{"compound": "CrB-type BTa", "system": "niobium incorporated on the tantalum sublattice, 1 of 14 replaced", "method": "BLYP", "mean density of states in a window of roughly ±0.4 eV centred on E_F [states/eV per atom]": 0.217}